According to HSE06 (partly with r²SCAN force constants) + T-matrix and Boltzmann transport, a nitrogen interstitial defect in 4H-SiC (4H phase at 300 K, 1 × 10^20 cm^-3 of defects with charge -1, in the relaxation time approximation, ignoring scattering by free carriers) (remark: the same calculation in r2SCAN missed its lab check on dopants that give free carriers; the defect's scattering is probably a little low; from a small supercell, whose images affect the defect strongly) has a ν at 50% cumulative κL of 2.6 THz and a MFP at the 50% point of the phonon thermal conductivity accumulation function of 870 nm.